First-principles data

Compound; Space group; System; Theory; Remark; Electron effective mass [mₑ]; lab value
In3AlP3As; Aem2; -; PBEsol; -; 0.07; -
monoclinic ordered Cd0.5Hg0.5Br2; #12; cell parameters taken from CdHgCl4; RPBE; -; 0.25; -
Lu2ScAlO6; I4/m; at 16 GPa; PBE; -; 0.84; -
monoclinic SiO2; #15; -0.75% isotropic strain within the (001) plane; PBE; -; 0.54; SiO2 (amorphous): electron mass 0.5 m_e (film, tunnelling effective mass, thermally grown thin oxide, Fowler-Nordheim tunnelling)
tetragonal ZrO2; -; sheared by +2.25% between the [110] and [001] axes; PBE; -; 0.82; -
orthorhombic SCl; #41; -; r2SCAN+D3(BJ); -; 2.66; -
tetragonal Sr2PbTi3O9; #123; +0.5% isotropic strain within the (001) plane; PBE; doubtful: the result may have an error that comes from the set-up or the analysis; 0.64; -
rhombohedral InGaO3; #161; (0001) biaxial strain, ε∥ = +3%, ε⊥ = 0; PBEsol; -; 0.14; -
antifluorite K2Se; -; -; TASK; -; 0.42; -
orthorhombic LaOH; #70; at 3 GPa; r2SCAN+SOC; -; 0.55; -
Cd2P2O7; C2/m; -; PW91; -; 0.40; -
antifluorite Li2Te; -; -; r2SCAN+D3(BJ); -; 0.35; -
monoclinic ordered Al0.5Ga1.5O3; #8; -; PBE+D3(BJ); -; 0.28; -
orthorhombic ordered CdSe0.2Te0.8; #44; -; PBEsol; -; 0.05; -
Ge2SiN4; Cc; -; PBE+D3; -; 0.30; -
NaCaBO3; C2/c; -; r2SCAN; -; 0.53; -
WSSe; P-6m2; -1% biaxial strain in the (0001) plane; vdW-DF-cx; -; 0.45; -
rhombohedral LiTaO3; #167; at 16 GPa; PBEsol; -; 0.67; -
monoclinic Y6TaNbO14; #12; +0.75% isotropic strain within the (010) plane; r2SCAN; doubtful; 2.62; -
CuAu-ordered Al0.5In0.5As; #115; +2.4% isotropic strain within the (001) plane; rSCAN; -; 0.08; -
Bi2Al4O9; Pbam; +2% biaxial strain in the (001) plane; PBE; -; 0.59; -
Ba2SrTi3O9; P4mm; -0.8% biaxial strain in the (001) plane; PBE; -; 0.64; -
orthorhombic BaPbHf2O6; #25; -; PBEsol; -; 0.92; -
rhombohedral Co3InO6; #146; -; LDA; doubtful; 4.60; -
rhombohedral LiNbTeO6; #146; -; PBE; -; 0.66; -
orthorhombic HfGe2TiO8; #25; +1% uniaxial deformation along [010]; optB88-vdW; -; 0.39; -
Sr2HfTiO6; I4/m; -; PBE; doubtful; 0.79; -
cubic NbFeP; #216; -; BLYP; -; 0.30; -
rhombohedral Li2SbNbO6; #148; -; PBEsol; -; 0.71; -
monoclinic ScInSi2O7; #5; sheared by +0.75% between the [010] and [001] axes; PBE; -; 0.55; -
tetragonal BaTiO3; -; -; PBEsol; -; 0.63; electron mass 6.5 m_e (n-type)
monoclinic ordered InBr0.5I0.5; #8; -; LDA; -; 0.16; -